Simulation summary

Compound; Case; Functional; Remark; Se 3d BE shift vs. pristine crystal [eV]; Initial-state component of the selenium 3d XPS chemical shift, referenced to the defect-free host [eV]; Final-state contribution to the Se 3d core-level shift relative to the perfect crystal [eV]
zinc-blende ZnSe; Al(Zn), charge +1, atom: Se with 1 Al at 2.41 Å and 3 Zn at 2.51 Å, 2.4 Å from the defect; r2SCAN ΔSCF; such values missed their lab check, which had only other elements; 0.69; 0.65; 0.04